{"formula": "tetragonal strontium titanate", "sg": "I4/mcm", "case": "Al_Ti, charge 0, spin 1/2, about C1 symmetry, nucleus: Sr with 12 O at 2.65 to 2.86 Å, 2.79 Å from the atom with the most spin, mean of 2 alike", "xc": "r²SCAN on HSE06 geometries", "remark": "this charge is never the stable one; some of the distortion may be the host's own; the isotropic part lacks core polarization", "a_iso(⁸⁷Sr) [MHz]": 3.60, "axial part (A∥ − A_iso)/2 of the ⁸⁷Sr hyperfine interaction [MHz]": -0.18}